First-principles data

Ta(NtBu)(NEt2)3 adsorbed on amorphous InGaZnO4 with 6.9 OH per nm² (molecular adsorption, coverage 0.43 nm⁻²) was studied in HSE06-D3//r2SCAN+rVV10 (remark: not checked against measurements; one small patch, and a learned potential made the glass; the surface is metastable, as it has a lower form; a bond of the surface opens), where its E_slab+ads − E_slab − E_ads,free equals -1.57 eV.
HfF4 adsorbed on amorphous SiO2 with 4.1 Si-CH3 per nm² (coverage 0.69 per nm², intact) was studied in r2SCAN+rVV10 (remark: one small patch, and a learned potential made the glass), where its E_def(surface) equals 0.27 eV, its deformation energy of the adsorbate equals 0.75 eV, its interaction energy between the distorted adsorbate and distorted surface equals -2.03 eV, its change in nonlocal dispersion energy on adsorption equals -0.31 eV, its zero-point energy change upon adsorption (ΔZPE) equals 0.02 eV and its largest harmonic wavenumber of the adsorbed species equals 657 cm-1.
the reaction Rh(acac)3* → Rh(acac)2* + acac* on Rh(111) precovered with 3.8 NH per nm² (1.57 nm² cell, acac: acetylacetonate) was studied in harmonic transition-state theory on optB88-vdW//rev-vdW-DF2 (remark: the same calculation in rev-vdW-DF2 missed its lab check on clean surfaces' barriers; any barrier to entering the layer is left out; only an estimate, as no saddle converged; may be too fast, as any rise to the separated fragments isn't counted), where its decadic logarithm of the reactive sticking coefficient at 300 °C in the absence of blocking by the layer equals -6.4.
Hydrogen in an interstitial position next to antisite arsenic on the gallium sublattice (H_{i}–As_{Ga}) in GaAs (charge +1, atom: As with 1 H at 1.53 Å, 3 Ga at 2.45 to 2.46 Å and 1 As at 3.05 Å, 1.5 Å from the defect) was studied in DFT (r2SCAN), where its ground-state partial charge on arsenic from Bader analysis equals -0.24 e and its defect-induced change in the Bader charge on arsenic equals 0.43 e.